Compound & Space group & Case & Theory & Result \\
\hline
Ti3Ni12Ga & P-6m2 & - & r2SCAN meta-GGA & volume 11.3 Å³ per atom \\
cinnabar (HgS) & P3221 & silver incorporated on the mercury sublattice (Ag_Hg) & r2SCAN+rVV10, against HSE06's band edges & defect's donor level, below the conduction-band bottom 2.07 eV; defect's acceptor level, above the valence-band top 0.75 eV; defect's deepest level, from the nearer band edge 0.75 eV \\
Pt3Sb2 & Ibam & - & r2SCAN meta-GGA & volume 19.3 Å³ per atom \\
Ca7Pd8GeTe8O48 & P3 & - & r2SCANh & volume 12.8 Å³ per atom \\